PET-OMat-S (machine-learned potential) run on ordered Zr₀.₂₅Ti₀.₇₅Si₂ (space group C222, no. 21), ε_[100] = +2%, uniaxial finished: average volume per atom = 15 Å^3/atom